When the reaction [C4H9S]* + WCl5 → Cl* + [C4H9S]WCl4 at a full inhibitor layer of butanethiol (bound by BuSH → C4H9S* + ½ H2; 5.6 per nm²) on bare (100) face of TiN (1.78 nm² supercell, gas pressure 10 Pa) is calculated with transition-state theory on r²SCAN+rVV10 (remark: not checked against measurements; from a constrained structure, not a true saddle; in the adsorbed product the ligand only bridges to the surface; other bonds change too; the reference layer relaxed to a lower form; the top is only an upper limit; the top may be a constrained point on the way into the layer; with estimated vibrations), the decadic logarithm of the reverse reaction rate constant, k in s⁻¹, at 400 °C is 0.0.

We ran transition-state theory on r²SCAN+rVV10 on the reaction Ru(tmm)(CO)3 → Ru(tmm)(CO)2* + CO* (Ru(tmm)(CO)3 = tricarbonyl(trimethylenemethane)ruthenium) at a full inhibitor layer of hexafluoroacetylacetone (enol) (bound by Hhfac → C5HO2F6* + ½ H2; 2.7 per nm²) on bare copper(111) (1.48 nm² supercell, gas pressure 10 Pa) (remark: not checked against measurements; a higher saddle may lie on the way; a product has no bond to the surface, and might desorb; from a constrained structure, not a true saddle; the inhibitors move aside, over an unknown barrier; with estimated vibrations) and found that its decadic logarithm of the reverse reaction rate constant, k in s⁻¹, at 250 °C is 5.4.

When the reaction [C4H9S]* + HfCl4 → Cl* + [C4H9S]HfCl3* at a full inhibitor layer of butanethiol (bound by BuSH + OH* → C4H9S* + H2O; 3.8 per nm²) on hydroxylated monoclinic HfO2(-111), with 2.3 terminal OH and 2.3 bridging OH per nm² (1.31 nm² cell, gas at 10 Pa) is calculated with transition-state theory on rev-vdW-DF2//r²SCAN+rVV10 (remark: not checked against measurements; from a constrained structure, not a true saddle; in the adsorbed product the ligand only bridges to the surface; the top may be a constrained point on the way into the layer; the top of the way in, as none of the reaction's own was located; with estimated vibrations), the decadic logarithm of the reverse reaction rate constant, k in s⁻¹, at 250 °C is 1.9.

We ran transition-state theory on rev-vdW-DF2//r²SCAN+rVV10 on the reaction RuO4 → RuO3* + O* at a full inhibitor layer of benzenethiol (bound by PhSH → C6H5S* + ½ H2; 1.9 per nm²) on bare ruthenium(0001) (1.57 nm² supercell, gas pressure 10 Pa) (remark: not checked against measurements; an unconfirmed saddle; its electronic state is in doubt; the inhibitors move aside, over an unknown barrier; with estimated vibrations) and found that its decadic logarithm of the reverse reaction rate constant, k in s⁻¹, at 250 °C is 5.1 and its log10 γ (γ = reaction probability per collision) at 250 °C is 0.0.

We ran transition-state theory on optB88-vdW//r²SCAN+rVV10 on the reaction HfCl4 → HfCl3* + Cl* at a full inhibitor layer of FC6H4NH2 (bound by FC6H4NH2 → C6H5NF* + ½ H2; 2.7 per nm²), less one molecule per cell, on bare W(110) (1.48 nm² cell, gas at 10 Pa) (remark: not checked against measurements; from a constrained structure, not a true saddle; with estimated vibrations) and found that its decadic logarithm of the reverse reaction rate constant, k in s⁻¹, at 250 °C is 12.6 and its log10 γ (γ = reaction probability per collision) at 250 °C is 0.0.